PBE0-D3(BJ)/SMD//B3LYP-D4 run on aqueous oxidation of the Si-H bond of SiH2(SiH3)-H (a cluster model of silicon) by H2O2 with F⁻, microsolvated by 3 additional waters, 1 M etchant with its components preassociated, oxidation via a stepwise route (remark: this method missed its lab check) finished: Gibbs energy of the reactant complex relative to the separated reactants (25 °C) = 26.3 kJ/mol, Gibbs energy of the first transition state relative to the separated reactants (Si-F forms, 25 °C) = 61.2 kJ/mol, Gibbs energy of the intermediate relative to the separated reactants (adduct, 25 °C) = 57.5 kJ/mol, Gibbs energy of the second transition state relative to the separated reactants (H-O forms, Si-H breaks, O-O breaks and H transfer, 25 °C) = 110.3 kJ/mol, Gibbs energy of the product complex relative to the separated reactants (25 °C) = -389.8 kJ/mol
ωB97M-V/SMD//B3LYP-D4 run on the aqueous cleavage of the Si-N bond of Si(CH3)2(NH2)-NHSiH3 (a cluster model of SiCN) by H2F3⁻, 3 further explicit waters, etchant at 1 mol/L, associative path (remark: this method missed its lab check) finished: Gibbs energy of the reactant complex relative to the separated reactants (25 °C) = -9.7 kJ/mol, Gibbs energy of the first transition state relative to the separated reactants (Si-F forms and H transfer, 25 °C) = 9.4 kJ/mol, Gibbs energy of the first intermediate relative to the separated reactants (adduct, 25 °C) = -25.3 kJ/mol, Gibbs energy of the second transition state relative to the separated reactants (H transfer, 25 °C) = 14.9 kJ/mol, Gibbs energy of the second intermediate relative to the separated reactants (adduct, 25 °C) = -14.1 kJ/mol, Gibbs energy of the third transition state relative to the separated reactants (Si-F forms, 25 °C) = 17.8 kJ/mol
LC-ωPBE-D3(BJ)/SMD//B3LYP-D4 run on aqueous cleavage of the Si-H bond of Si(OSiH3)2(SiH3)-H (a cluster model of silicon's native oxide) by HF with H3O⁺, associative reaction path, 1 M etchant as a preformed complex, 3 added explicit waters (remark: this method missed its lab check) finished: Gibbs energy of the reactant complex relative to the separated reactants (25 °C) = 38.6 kJ/mol, Gibbs energy of the first transition state relative to the separated reactants (Si-F forms and 2 H transfers, 25 °C) = 68.3 kJ/mol, Gibbs energy of the intermediate relative to the separated reactants (adduct, 25 °C) = 63.6 kJ/mol, Gibbs energy of the second transition state relative to the separated reactants (Si-H breaks and H transfer, 25 °C) = 90.7 kJ/mol, Gibbs energy of the product complex relative to the separated reactants (25 °C) = -76.1 kJ/mol
ωB97M-V/SMD//B3LYP-D4 run on wet-etch reaction in which aqueous F⁻ breaks the Si-Si bond of silicon modeled as a Si(SiH3)(OH)2-SiH3 cluster, extra explicit waters: 6, etchant: 1 M, mechanism: associative (remark: this method missed its lab check) finished: Gibbs energy of the reactant complex relative to the separated reactants (25 °C) = 1.8 kJ/mol, Gibbs energy of the first transition state relative to the separated reactants (Si-F forms, 25 °C) = 30.2 kJ/mol, Gibbs energy of the first intermediate relative to the separated reactants (adduct, 25 °C) = 15.3 kJ/mol, Gibbs energy of the second transition state relative to the separated reactants (Si-Si breaks, 25 °C) = 34.4 kJ/mol, Gibbs energy of the second intermediate relative to the separated reactants (with the bond broken and a new group on the center, 25 °C) = 16.7 kJ/mol, Gibbs energy of the third transition state relative to the separated reactants (H transfer, 25 °C) = 17.6 kJ/mol
ωB97M-V/C-PCM//B3LYP-D4 run on cleavage of the Ge–Si bond by HF in water for the Ge(SiH3)(OH)F-SiH3 cluster model of SiGe, extra explicit waters: 3, etchant: 1 M, mechanism: associative (remark: this method missed its lab check) finished: Gibbs energy of the reactant complex relative to the separated reactants (25 °C) = 22.4 kJ/mol, Gibbs energy of the first intermediate relative to the separated reactants (adduct, 25 °C) = 33.5 kJ/mol, Gibbs energy of the second transition state relative to the separated reactants (Ge-Si breaks, 25 °C) = 173.9 kJ/mol, Gibbs energy of the second intermediate relative to the separated reactants (with the bond broken and a new group on the center, 25 °C) = 157.8 kJ/mol, Gibbs energy of the third transition state relative to the separated reactants (2 H transfers, 25 °C) = 165.6 kJ/mol, Gibbs energy of the product complex relative to the separated reactants (25 °C) = -12.2 kJ/mol
PBE0-D3(BJ)/SMD//B3LYP-D4 run on the aqueous cleavage of the Zr-O bond of Zr(OSiH3)2(OH)-OSiH3 (a cluster model of a silicate of Zr) by acid hydrolysis with H3O⁺, 3 further explicit waters, etchant at 1 mol/L, hydrolysis (remark: this method missed its lab check; includes the metal's uptake of water; the metal may hold too few waters; forms with a further bridge, which can be much lower, were left out) finished: Gibbs energy of the reactant complex relative to the separated reactants (25 °C) = -37.1 kJ/mol, Gibbs energy of the transition state relative to the separated reactants (Zr-O breaks, 25 °C) = 16.6 kJ/mol, Gibbs energy of the product complex relative to the separated reactants (25 °C) = -5.1 kJ/mol
DLPNO-CCSD(T)/CBS//B3LYP-D4 plus ωB97M-V/SMD solvation run on the aqueous cleavage of the Si-N bond of Si(OH)3-NH2 (a cluster model of silicon nitride) by NH3, 3 further explicit waters, etchant at 1 mol/L, associative path (remark: this method missed its lab check) finished: Gibbs energy of the reactant complex relative to the separated reactants (25 °C) = 16.5 kJ/mol, Gibbs energy of the first transition state relative to the separated reactants (Si-N forms, 25 °C) = 54.6 kJ/mol, Gibbs energy of the intermediate relative to the separated reactants (adduct, 25 °C) = 34.0 kJ/mol, Gibbs energy of the second transition state relative to the separated reactants (Si-N breaks, 25 °C) = 55.5 kJ/mol, Gibbs energy of the product complex relative to the separated reactants (25 °C) = 1.6 kJ/mol
LC-ωPBE-D3(BJ)/SMD//B3LYP-D4 run on Si–Si bond cleavage in the SiGe cluster model SiF3-Si(SiH3)2GeH3 by HF2⁻ in aqueous solution, extra explicit waters: 3, etchant: 1 M, mechanism: associative (remark: this method missed its lab check) finished: Gibbs energy of the reactant complex relative to the separated reactants (25 °C) = 25.5 kJ/mol, Gibbs energy of the first intermediate relative to the separated reactants (adduct, 25 °C) = -11.5 kJ/mol, Gibbs energy of the second transition state relative to the separated reactants (Si-F forms and H transfer, 25 °C) = 14.9 kJ/mol, Gibbs energy of the second intermediate relative to the separated reactants (adduct, 25 °C) = -0.7 kJ/mol, Gibbs energy of the third transition state relative to the separated reactants (Si-Si breaks, 25 °C) = 41.7 kJ/mol, Gibbs energy of the third intermediate relative to the separated reactants (with the bond broken and a new group on the center, 25 °C) = 18.0 kJ/mol
LC-ωPBE-D3(BJ)/SMD//B3LYP-D4 run on hydrolysis of the Si–O bond in the SiO2 cluster model SiF3-OSiH3 by H2O in aqueous solution, associative reaction in pure water with 6 more waters included explicitly (remark: this method missed its lab check) finished: Gibbs energy of the reactant complex relative to the separated reactants (25 °C) = 26.0 kJ/mol, Gibbs energy of the first intermediate relative to the separated reactants (adduct, 25 °C) = -4.2 kJ/mol, Gibbs energy of the second transition state relative to the separated reactants (H transfer, 25 °C) = -1.7 kJ/mol, Gibbs energy of the second intermediate relative to the separated reactants (adduct, 25 °C) = -5.9 kJ/mol, Gibbs energy of the product complex relative to the separated reactants (25 °C) = 3.6 kJ/mol
PBE0-D3(BJ)/SMD//B3LYP-D4 run on HF2⁻-induced cleavage of the Si-C bond of Si(OH)3-C6H5 in water (cluster model of an as-deposited or plasma-treated low-k film), extra explicit waters: 3, etchant: 1 M, mechanism: associative (remark: this method missed its lab check) finished: Gibbs energy of the reactant complex relative to the separated reactants (25 °C) = 4.2 kJ/mol, Gibbs energy of the first transition state relative to the separated reactants (Si-F forms, 25 °C) = 59.6 kJ/mol, Gibbs energy of the intermediate relative to the separated reactants (adduct, 25 °C) = 38.6 kJ/mol, Gibbs energy of the second transition state relative to the separated reactants (Si-C breaks and H transfer, 25 °C) = 122.8 kJ/mol, Gibbs energy of the product complex relative to the separated reactants (25 °C) = -89.2 kJ/mol
LC-ωPBE-D3(BJ)/SMD//B3LYP-D4 run on GeH(SiH3)2-H + H2SO5 reaction (aqueous Ge-H oxidation, cluster model of SiGe), +3 explicit H2O, [preassociated etchant] = 1 M, one-step oxidation (remark: this method missed its lab check) finished: Gibbs energy of the reactant complex relative to the separated reactants (25 °C) = 31.6 kJ/mol, Gibbs energy of the transition state relative to the separated reactants (Ge-O forms, H-O forms, Ge-H breaks, O-O breaks and H transfer, 25 °C) = 146.1 kJ/mol, Gibbs energy of the product complex relative to the separated reactants (25 °C) = -358.7 kJ/mol
PBE0-D3(BJ)/SMD//B3LYP-D4 run on hydrolysis of the Si–O bond in the SiO2 cluster model Si(OSiH3)(OH)2-OSiH3 by H2O in aqueous solution, no further explicit waters, etchant at 1 mol/L, associative path (remark: this method missed its lab check) finished: Gibbs energy of the reactant complex relative to the separated reactants (25 °C) = 5.3 kJ/mol, Gibbs energy of the first transition state relative to the separated reactants (Si-O forms, 25 °C) = 106.9 kJ/mol, Gibbs energy of the intermediate relative to the separated reactants (adduct, 25 °C) = 97.8 kJ/mol, Gibbs energy of the second transition state relative to the separated reactants (Si-O breaks and H transfer, 25 °C) = 140.1 kJ/mol, Gibbs energy of the product complex relative to the separated reactants (25 °C) = 30.8 kJ/mol
r2SCAN-D4/SMD//B3LYP-D4 run on SiF3-Ge(GeH3)3 + H2O2 reaction in water (Si–Ge bond oxidation, cluster model of SiGe), 3 additional explicit water molecules, 1 M etchant, stepwise oxidation (remark: this method missed its lab check) finished: Gibbs energy of the reactant complex relative to the separated reactants (25 °C) = 28.4 kJ/mol, Gibbs energy of the first transition state relative to the separated reactants (Si-O forms and H transfer, 25 °C) = 22.7 kJ/mol, Gibbs energy of the intermediate relative to the separated reactants (adduct, 25 °C) = 19.9 kJ/mol, Gibbs energy of the second transition state relative to the separated reactants (Ge-O forms, Si-Ge breaks, O-O breaks and H transfer, 25 °C) = 12.2 kJ/mol, Gibbs energy of the product complex relative to the separated reactants (25 °C) = -433.3 kJ/mol
ωB97M-V/SMD//B3LYP-D4 run on the aqueous oxidation of the Ge-Ge bond of Ge(GeH3)2(OH)-GeH3 (a cluster model of germanium) by H2O2 with F⁻, 3 further explicit waters, etchant at 1 mol/L, its parts already together, multistep oxidation (remark: this method missed its lab check) finished: Gibbs energy of the reactant complex relative to the separated reactants (25 °C) = 7.9 kJ/mol, Gibbs energy of the intermediate relative to the separated reactants (adduct, 25 °C) = 71.4 kJ/mol, Gibbs energy of the second transition state relative to the separated reactants (Ge-O forms, Ge-Ge breaks, O-O breaks and H transfer, 25 °C) = 129.1 kJ/mol, Gibbs energy of the product complex relative to the separated reactants (25 °C) = -353.3 kJ/mol
LC-ωPBE-D3(BJ)/SMD//B3LYP-D4 run on aqueous Si-Sn scission with HF2⁻ as the etching species (SiH2(OH)-SnH3 cluster for SiGeSn), extra explicit waters: 3, etchant: 1 M, mechanism: associative (remark: this method missed its lab check) finished: Gibbs energy of the reactant complex relative to the separated reactants (25 °C) = 21.2 kJ/mol, Gibbs energy of the first intermediate relative to the separated reactants (adduct, 25 °C) = 32.0 kJ/mol, Gibbs energy of the second intermediate relative to the separated reactants (with the bond broken and a new group on the center, 25 °C) = 19.5 kJ/mol, Gibbs energy of the third transition state relative to the separated reactants (Si-F forms and H transfer, 25 °C) = 39.6 kJ/mol, Gibbs energy of the third intermediate relative to the separated reactants (with the bond broken and a new group on the center, 25 °C) = 18.8 kJ/mol, Gibbs energy of the fourth intermediate relative to the separated reactants (with the bond broken and a new group on the center, 25 °C) = 8.7 kJ/mol
PBE0-D3(BJ)/SMD//B3LYP-D4 run on aqueous Si-Si bond oxidation reaction Si(OH)3-SiH2OH + H2O2 (cluster model of silicon), 3 additional explicit water molecules, 1 M etchant, stepwise oxidation (remark: this method missed its lab check) finished: Gibbs energy of the reactant complex relative to the separated reactants (25 °C) = 7.8 kJ/mol, Gibbs energy of the first transition state relative to the separated reactants (Si-O forms and 2 H transfers, 25 °C) = 71.0 kJ/mol, Gibbs energy of the first intermediate relative to the separated reactants (adduct, 25 °C) = 61.9 kJ/mol, Gibbs energy of the second intermediate relative to the separated reactants (adduct, 25 °C) = 52.3 kJ/mol, Gibbs energy of the third transition state relative to the separated reactants (Si-O forms, Si-Si breaks, O-O breaks and 2 H transfers, 25 °C) = 82.6 kJ/mol, Gibbs energy of the product complex relative to the separated reactants (25 °C) = -554.3 kJ/mol
ωB97M-V/SMD//B3LYP-D4 run on cleavage of the In–N bond by HCl in water for the In(OH)2(H2O)-NH2 cluster model of InN, 1 M pre-complexed etchant, +3 explicit H2O, new metal-ligand bond forms first (remark: this method missed its lab check; includes the metal's uptake of water; the metal may hold too few waters) finished: Gibbs energy of the reactant complex relative to the separated reactants (25 °C) = -63.5 kJ/mol, Gibbs energy of the first transition state relative to the separated reactants (In-Cl forms, 25 °C) = -46.2 kJ/mol, Gibbs energy of the intermediate relative to the separated reactants (with the bond whole and a new group other than water on the metal, 25 °C) = -83.4 kJ/mol, Gibbs energy of the second transition state relative to the separated reactants (In-N breaks, 25 °C) = -33.4 kJ/mol, Gibbs energy of the product complex relative to the separated reactants (25 °C) = -57.6 kJ/mol
DLPNO-CCSD(T)/CBS//B3LYP-D4 plus ωB97M-V/SMD solvation run on the aqueous oxidation of the Si-Si bond of Si(SiH3)(OH)2-SiH3 (a cluster model of silicon) by H2O2, 2 further explicit waters, etchant at 1 mol/L, multistep oxidation (remark: this method missed its lab check) finished: Gibbs energy of the reactant complex relative to the separated reactants (25 °C) = 18.3 kJ/mol, Gibbs energy of the first intermediate relative to the separated reactants (adduct, 25 °C) = 90.6 kJ/mol, Gibbs energy of the second intermediate relative to the separated reactants (adduct, 25 °C) = 44.1 kJ/mol, Gibbs energy of the third transition state relative to the separated reactants (Si-O forms, Si-Si breaks, O-O breaks and H transfer, 25 °C) = 79.0 kJ/mol, Gibbs energy of the product complex relative to the separated reactants (25 °C) = -540.2 kJ/mol
ωB97M-V/C-PCM//B3LYP-D4 run on oxidation in water of the germanium–hydrogen bond of GeH(GeH3)(OH)-H, a cluster representing germanium, by H2O2, 3 additional explicit water molecules, 1 M etchant, stepwise oxidation (remark: this method missed its lab check) finished: Gibbs energy of the reactant complex relative to the separated reactants (25 °C) = 26.2 kJ/mol, Gibbs energy of the first transition state relative to the separated reactants (Ge-O forms and 2 H transfers, 25 °C) = 99.5 kJ/mol, Gibbs energy of the intermediate relative to the separated reactants (adduct, 25 °C) = 97.7 kJ/mol, Gibbs energy of the second transition state relative to the separated reactants (H-O forms, Ge-H breaks and O-O breaks, 25 °C) = 160.7 kJ/mol, Gibbs energy of the product complex relative to the separated reactants (25 °C) = -363.4 kJ/mol
r2SCAN-D4/SMD//B3LYP-D4 run on ZrF3-NH2 + H2O2 reaction (aq, Zr–N cleavage, O–O retained, cluster model of oxidized Zr nitride surface), with 3 extra explicit water molecules and 1 M etchant, route where the new group first attaches to the metal (remark: this method missed its lab check; includes the metal's uptake of water; the metal may hold too few waters) finished: Gibbs energy of the reactant complex relative to the separated reactants (25 °C) = -141.5 kJ/mol, Gibbs energy of the first transition state relative to the separated reactants (Zr-O forms, 25 °C) = -124.7 kJ/mol, Gibbs energy of the first intermediate relative to the separated reactants (with the bond whole and a new group other than water on the metal, 25 °C) = -130.4 kJ/mol, Gibbs energy of the second transition state relative to the separated reactants (3 H transfers, 25 °C) = -123.8 kJ/mol, Gibbs energy of the second intermediate relative to the separated reactants (with the bond whole and a new group other than water on the metal, 25 °C) = -166.8 kJ/mol, Gibbs energy of the third transition state relative to the separated reactants (Zr-N breaks, 25 °C) = -115.2 kJ/mol
PBE0-D3(BJ)/SMD//B3LYP-D4 run on aqueous cleavage of the Si-O bond of SiF-O at a corner of the prism Si6O9, on the edge between its two triangles, whose other corners bear H (a cluster model of SiO2) by water (helped by H3PO4), extra explicit waters: 3, etchant: 1 M, mechanism: associative (remark: this method missed its lab check) finished: Gibbs energy of the reactant complex relative to the separated reactants (25 °C) = 26.5 kJ/mol, Gibbs energy of the first transition state relative to the separated reactants (Si-O forms, 25 °C) = 53.4 kJ/mol, Gibbs energy of the first intermediate relative to the separated reactants (adduct, 25 °C) = 45.0 kJ/mol, Gibbs energy of the second transition state relative to the separated reactants (H transfer, 25 °C) = 51.8 kJ/mol, Gibbs energy of the second intermediate relative to the separated reactants (adduct, 25 °C) = 42.5 kJ/mol, Gibbs energy of the third transition state relative to the separated reactants (Si-O breaks and 2 H transfers, 25 °C) = 63.7 kJ/mol
ωB97M-V/C-PCM//B3LYP-D4 run on breaking of the Zr-O bond in a cluster model of ZrO2, Zr(OH)3-OZr(OH)3, on reaction with F⁻ in the aqueous phase, with 3 extra explicit water molecules and 1 M etchant, route where the new group first attaches to the metal (remark: this method missed its lab check; includes the metal's uptake of water; the metal may hold too few waters; forms with a further bridge, which can be much lower, were left out) finished: Gibbs energy of the reactant complex relative to the separated reactants (25 °C) = -83.2 kJ/mol, Gibbs energy of the first transition state relative to the separated reactants (Zr-F forms, 25 °C) = -74.5 kJ/mol, Gibbs energy of the intermediate relative to the separated reactants (with the bond whole and a new group other than water on the metal, 25 °C) = -166.6 kJ/mol, Gibbs energy of the second transition state relative to the separated reactants (Zr-O breaks, 25 °C) = -103.5 kJ/mol
r2SCAN-D4/SMD//B3LYP-D4 run on aqueous-phase rupture of the Si–N linkage in Si(CH3)2(NH2)-NHSiH3, a cluster mimicking SiCN, by a pair of HF molecules, associative reaction path, 1 M etchant as a preformed complex, 3 added explicit waters (remark: this method missed its lab check) finished: Gibbs energy of the reactant complex relative to the separated reactants (25 °C) = -25.4 kJ/mol, Gibbs energy of the first transition state relative to the separated reactants (Si-F forms and H transfer, 25 °C) = 11.5 kJ/mol, Gibbs energy of the first intermediate relative to the separated reactants (adduct, 25 °C) = -32.4 kJ/mol, Gibbs energy of the second transition state relative to the separated reactants (2 H transfers, 25 °C) = -19.9 kJ/mol, Gibbs energy of the second intermediate relative to the separated reactants (adduct, 25 °C) = -40.6 kJ/mol, Gibbs energy of the third transition state relative to the separated reactants (Si-N breaks, 25 °C) = -12.8 kJ/mol
ωB97M-V/C-PCM//B3LYP-D4 run on cleavage of the Si–O bond by H3PO4 in water for the Si(OSiH3)(OH)2-OSiH3 cluster model of SiO2, extra explicit waters: 6, etchant: 1 M, mechanism: associative (remark: this method missed its lab check) finished: Gibbs energy of the reactant complex relative to the separated reactants (25 °C) = 34.9 kJ/mol, Gibbs energy of the first transition state relative to the separated reactants (Si-O forms, 25 °C) = 78.5 kJ/mol, Gibbs energy of the first intermediate relative to the separated reactants (adduct, 25 °C) = 64.5 kJ/mol, Gibbs energy of the second transition state relative to the separated reactants (H transfer, 25 °C) = 77.2 kJ/mol, Gibbs energy of the second intermediate relative to the separated reactants (adduct, 25 °C) = 64.1 kJ/mol, Gibbs energy of the third transition state relative to the separated reactants (Si-O breaks, 25 °C) = 80.5 kJ/mol